At the revTPSS level, orthorhombic osmium diboride (Pmmn) shows a density of states within about 0.2 eV of the Fermi level of 0.201 states/eV per atom.
According to DFT-PBEsol, Ir2Sc3Hf (Fmm2) (on the lattice of HfSc3Co2) has a density of states within about 0.2 eV of the Fermi level of 1.130 states/eV per atom.
At the WC level, Co3IrTa2 (R-3m) shows a density of states within about 0.2 eV of the Fermi level of 1.315 states/eV per atom, a spin polarisation near the Fermi level of -40.94 % and a largest spin moment on one atom of 0.703 μB.
At the r²SCAN+SOC level, Mg3PtPd2 (P4/mmm) (remark: doubtful) shows a density of states within about 0.2 eV of the Fermi level of 0.211 states/eV per atom.
According to HISS, GaTaTiC (P-3m1) has a density of states within about 0.2 eV of the Fermi level of 0.219 states/eV per atom.
At the r²SCAN+rVV10 level, CdLaMg4 (P4/mmm) (remark: doubtful) shows a density of states within about 0.2 eV of the Fermi level of 0.414 states/eV per atom.
According to PBEsol+D3(BJ), Sn2CaAs (P4/mmm) (on the lattice of CaSn2Sb) has a density of states within about 0.2 eV of the Fermi level of 0.568 states/eV per atom and a mean Fermi velocity of 6.686 10⁵ m/s.
At the DFT-r2SCAN level, AlPdNb (I4mm) shows a density of states within about 0.2 eV of the Fermi level of 0.324 states/eV per atom, a mean Fermi velocity of 5.285 10⁵ m/s, a Drude plasma energy (mean over directions) of 4.229 eV, a Drude plasma energy (in the basal plane) of 4.499 eV, a Drude plasma energy (along c) of 3.628 eV and a resistivity times mean free path, ρλ (mean over directions) of 16.81 10⁻¹⁶ Ω m².
According to DFT-HSE06, ordered BaIn0.5Ga1.5 (Cm) has a density of states within about 0.2 eV of the Fermi level of 0.125 states/eV per atom.
According to DFT-PBEsol, B19 IrMo (Pmma) (-2% biaxial strain in the (001) plane) has a density of states within about 0.2 eV of the Fermi level of 0.685 states/eV per atom, a mean Fermi velocity of 5.579 10⁵ m/s, an energy relative to the unstrained cell of 27.93 meV/atom and a mean in-plane stress, positive in tension of -15.99 GPa.
According to DFT (LDA), InGeGaTe3 (I4mm) (+2% biaxial strain in the (100) plane) (remark: doubtful: the average over energy may be far from the value at the Fermi level itself, and can even change the other way) has a density of states within about 0.2 eV of the Fermi level of 0.347 states/eV per atom.
At the DFT-PBEsol level, Al2Ga2Mg (I4/mmm) shows a density of states within about 0.2 eV of the Fermi level of 0.306 states/eV per atom.
According to HSEsol, fcc silver (+3% biaxial strain in the (111) plane) has a density of states within about 0.2 eV of the Fermi level of 0.235 states/eV per atom and a mean Fermi velocity of 16.23 10⁵ m/s.
At the AM05 level, LiS8 (C2) shows a density of states within about 0.2 eV of the Fermi level of 0.295 states/eV per atom.
According to DFT-PBEsol, CoV3Ta2 (R-3m) has a density of states within about 0.2 eV of the Fermi level of 1.165 states/eV per atom, a shear modulus (Hill average) of 89.34 GPa, a Young's modulus (Hill average) of 236.8 GPa, an elastic constant C11 of 333.3 GPa, an elastic constant C12 of 157.8 GPa and an elastic constant C13 of 170.0 GPa.
According to WC, CaLaSi2 (Amm2) has a density of states within about 0.2 eV of the Fermi level of 0.658 states/eV per atom and a mean Fermi velocity of 2.965 10⁵ m/s.
According to WC, GaIr2Ta (P4/mmm) has a density of states within about 0.2 eV of the Fermi level of 0.390 states/eV per atom and a mean Fermi velocity of 7.531 10⁵ m/s.
At the DFT-HSE06 level, GaCuHf (P-6m2) shows a density of states within about 0.2 eV of the Fermi level of 0.195 states/eV per atom, a shear modulus (Hill average) of 89.15 GPa, a Young's modulus (Hill average) of 218.1 GPa, an elastic constant C11 of 249.2 GPa, an elastic constant C12 of 83.38 GPa and an elastic constant C13 of 77.33 GPa.
At the DFT-r2SCAN level, Ga5Si (P-62m) (on the lattice of Al5Si) shows a density of states within about 0.2 eV of the Fermi level of 0.375 states/eV per atom, a Drude plasma energy (mean over directions) of 13.94 eV, a Drude plasma energy (in the basal plane) of 14.07 eV, a Drude plasma energy (along c) of 13.68 eV, a resistivity times mean free path, ρλ (mean over directions) of 4.496 10⁻¹⁶ Ω m² and a resistivity times mean free path, ρλ (in the basal plane) of 4.414 10⁻¹⁶ Ω m².
At the DFT (LDA) level, CaTi2Cu3 (P4/mmm) (on the lattice of CaTi2Ir3) shows a density of states within about 0.2 eV of the Fermi level of 1.141 states/eV per atom, a spin polarisation near the Fermi level of 0.23 % and a largest spin moment on one atom of 0.222 μB.
At the DFT-HSE06 level, Pb2Cu2ScCa (P-3m1) shows a density of states within about 0.2 eV of the Fermi level of 0.348 states/eV per atom.
At the LAK level, CuAuY2 (Amm2) shows a density of states within about 0.2 eV of the Fermi level of 0.774 states/eV per atom and a mean Fermi velocity of 3.458 10⁵ m/s.
At the DFT-HSE06 level, Al4InPtY (P4/mmm) shows a density of states within about 0.2 eV of the Fermi level of 0.322 states/eV per atom.
At the DFT (LDA) level, Co4RhFe (Amm2) shows a density of states within about 0.2 eV of the Fermi level of 1.748 states/eV per atom, a spin polarisation near the Fermi level of 14.87 % and a largest spin moment on one atom of 2.239 μB.